DFT results

With r2SCAN+rVV10, we obtain for Bi2CuInO6 in P21/c a magnetization M of 0.00 μB/atom.